A Ga atom (bonded to 4 O at 1.79 to 1.89 Å) in a-InGaZnO4 (cooling rate 3 K/ps) (pristine structure from quench run 4) was studied in r2SCAN with semicore states (remark: such values missed their lab check; a learned potential made the glass), where its nuclear quadrupole coupling constant C_Q of ⁷¹Ga equals -16.2 MHz.